Simulation summary

Formula  Space group  Method  Computed energy band gap [eV]
GaCsTeSe  Immm  HSE06  2.05
Mo3Fe2O12  R32  r2SCAN+U  2.76
ZrAg2Cs2Te4  C222  DD-r2SCANH with spin-orbit coupling  2.41
Ga2LiNaS4  I-4  HSEsol  4.02